crystal; symmetry; method; 5p-projected electron count per Cs site in the occupied bands; band center ε_5p − E_VBM of occupied Cs states [eV]; 4d-projected electron count per Ag site in the occupied bands; band center ε_4d − E_VBM of occupied Ag states [eV]; 6s-projected electron count per Bi site in the occupied bands; band center ε_6s − E_VBM of occupied Bi states [eV]
Cs₂AgBi; Cmcm, no. 63; r2SCAN+rVV10; 6.0; -9.65; 9.9; -3.88; 1.8; -9.70